Calculated properties

La2BiSbTe2 (P-4m2), neutral Bi-on-Te antisite defect, 24-atom supercell by HSE06 -> theoretical gap between the highest occupied and lowest unoccupied levels 0.000 eV
Ga5AlAsSb5 (Pm), neutral F at an interstitial site, 24-atom supercell by r2SCAN (remark: doubtful: the moment doesn't fit the electron count, so bands are partly filled on this k-mesh) -> theoretical gap between the highest occupied and lowest unoccupied levels 0.000 eV
InGa7AsSb7 (R3m) by PBEsol -> theoretical gap between the highest occupied and lowest unoccupied levels 0.000 eV
YCuSnS3 (Ama2), Hg incorporated on the Cu sublattice, 1-in-6 replacement by PBEsol -> theoretical gap between the highest occupied and lowest unoccupied levels 0.000 eV